First-principles data

crystal, method, remark, result
"Re(0001)/LiB3O5(100) Schottky contact, fit 2", r²SCAN+rVV10 with HSE06 band edges, this method failed a lab check: a barrier's change between two metals on one substrate, Schottky barrier to the conduction band 3.81 eV; Schottky barrier to the valence band 4.61 eV
P63/mmc AuSn(10-10) on R-3m LaCuO2(11-20), r²SCAN+rVV10 with HSE06 band edges, this method failed a lab check: a barrier's change between two metals on one substrate, Schottky barrier to the conduction band 1.92 eV; Schottky barrier to the valence band 1.89 eV
ZrPtGe(100)/LiZnP(110) Schottky contact, r²SCAN+rVV10 with HSE06 band edges, this method failed a lab check: a barrier's change between two metals on one substrate, Schottky barrier to the conduction band 0.954 eV; Schottky barrier to the valence band 0.898 eV
"PrMg(110)/SrTiO3(110) Schottky contact, fit 3", r²SCAN+rVV10 with HSE06 band edges, this method failed a lab check: a barrier's change between two metals on one substrate; 4f levels left out, Schottky barrier to the conduction band 0.0518 eV; Schottky barrier to the valence band 3.28 eV
hexagonal C(0001)/MgPdF6(0001) Schottky contact, r²SCAN+rVV10 with HSE06 band edges, this method failed a lab check: a barrier's change between two metals on one substrate, Schottky barrier to the conduction band 0.530 eV; Schottky barrier to the valence band 3.71 eV
C2/m Ni3Sn4(001) on F-43m InAs(100), r²SCAN+rVV10 with HSE06 band edges, this method failed a lab check: a barrier's change between two metals on one substrate, Schottky barrier to the conduction band -0.177 eV; Schottky barrier to the valence band 0.468 eV
"Mo(110)/monoclinic Al2O3(100) Schottky contact, fit 2", r²SCAN+rVV10 with HSE06 band edges, this method failed a lab check: a barrier's change between two metals on one substrate, Schottky barrier to the conduction band 2.06 eV; Schottky barrier to the valence band 4.58 eV
Fd-3m ScNi2(111) on P212121 BaGeO3(001), r²SCAN+rVV10 with HSE06 band edges, this method failed a lab check: a barrier's change between two metals on one substrate, Schottky barrier to the conduction band 0.278 eV; Schottky barrier to the valence band 5.23 eV
AuAl2 contact to GaP(100), r²SCAN with HSE06 band edges, this method failed a lab check: a barrier's change between two contacts on one III–V crystal; this method failed a lab check: a barrier's change between two nitrides or other such compounds on Si or Ge, Schottky barrier to the conduction band 1.20 eV; Schottky barrier to the valence band 1.04 eV
"YCu5(10-10)/Sr4P2O(001) Schottky contact, fit 4", r²SCAN+rVV10 with HSE06 band edges, this method failed a lab check: a barrier's change between two metals on one substrate, Schottky barrier to the conduction band 0.491 eV; Schottky barrier to the valence band 1.41 eV
TiN(001) deposited on SrF2(111), r²SCAN+rVV10 with HSE06 band edges, -, Schottky barrier to the conduction band 1.85 eV
HfSi2 contact to GaAs(100), r²SCAN with HSE06 band edges, this method failed a lab check: a barrier's change between two contacts on one III–V crystal; this method failed a lab check: a barrier's change between two nitrides or other such compounds on Si or Ge, Schottky barrier to the conduction band 0.768 eV; Schottky barrier to the valence band 0.458 eV